Simulation summary

## orthorhombic InAl₄Sb₅ (Imm2)
r2SCAN results
lattice constant a: 4.424 Å
lattice constant b: 22.11 Å
lattice constant c: 6.251 Å
density: 4.516 g/cm³
mean distance to the nearest neighbour: 2.688 Å
mean distance from Al to its 4 nearest neighbours: 2.683 Å

## trigonal HgAlSCl (P3m1), indium substituting for mercury, 1 of 9 replaced
rVV10 results
lattice constant a: 3.621 Å
lattice constant c: 9.207 Å
mean distance from the doped site to its 12 nearest neighbours: 3.690 Å
change in volume per atom: -0.971 %

## tetragonal Cu₂HgSnTe₄ (I4̄2m), rhenium substituting for mercury, 1 of 4 replaced
r2SCAN results
lattice constant a: 6.251 Å
lattice constant c: 12.30 Å
mean distance from the doped site to its 4 nearest neighbours: 2.552 Å
change in volume per atom: -0.850 %

## tetragonal SrRuSn₃ (I4mm)
r2SCAN results
lattice constant a: 4.835 Å
lattice constant c: 11.08 Å
density: 6.988 g/cm³
mean distance to the nearest neighbour: 2.760 Å
shortest distance between two atoms: 2.525 Å

## Ti₄Ir₃, (101̄0)-cut slab, film thickness ~13 Å
PBEsol results
lattice constant a: 4.419 Å
lattice constant b: 7.452 Å
mean distance to the nearest neighbour: 2.528 Å
height between the outermost atoms: 12.27 Å

## orthorhombic silver antimony sulfide (Pnma)
r2SCAN results
lattice constant a: 6.290 Å
lattice constant b: 3.887 Å
lattice constant c: 15.65 Å

## orthorhombic copper germanate, magnesium substituting for germanium, 1 of 6 replaced
r²SCAN+rVV10 results
remark: not the ground state
lattice constant a: 8.117 Å
lattice constant b: 2.936 Å
lattice constant c: 4.787 Å
mean distance from the doped site to its 4 nearest neighbours: 1.934 Å
change in volume per atom: -2.053 %

## orthorhombic YbNi₂Si₂ (Fmmm)
PBEsol results
lattice constant a: 5.497 Å
lattice constant b: 5.507 Å
lattice constant c: 9.522 Å
density: 7.986 g/cm³
mean distance to the nearest neighbour: 2.418 Å
mean distance from Ni to its 4 nearest neighbours: 2.272 Å

## rhombohedral In₄GaAlN₆ (R3)
r2SCAN results
lattice constant a: 5.897 Å
lattice constant c: 16.61 Å

## monoclinic AgCrTiS₄ (P2), tantalum substituting for titanium (site 2 of 2), 1 of 4 replaced
r2SCAN results
lattice constant a: 5.994 Å
lattice constant b: 6.923 Å
lattice constant c: 6.470 Å
mean distance from the doped site to its 6 nearest neighbours: 2.449 Å
change in volume per atom: 0.063 %

## tetragonal Pd₄Au₃Al (I4/mmm)
r2SCAN results
lattice constant a: 4.129 Å
lattice constant c: 14.71 Å

## AuAsS4 (P-1), Sb substituting for S (site 1 of 4), 1 in 24
r²SCAN+D3(BJ) results
lattice constant a: 5.759 Å
lattice constant b: 6.948 Å
lattice constant c: 8.143 Å
mean distance from the doped site to its 2 nearest neighbours: 2.721 Å
change in volume per atom: -1.707 %